Within rev-vdW-DF2, the band of the antisymmetric Si-H stretch of SiH3 bonded to Ge (2 modes per cell) at the reacting site after the step Si2H6(g) → SiH3* + SiH3* (at two bonded surface atoms (bare Ge and bare Ge)) on Si(110) covered with hydrogen except at the reacting site (cell covering 1.3 square nanometres) (remark: the product may have lower forms) is found to have a mean length of the stretching bonds of 1.498 Å.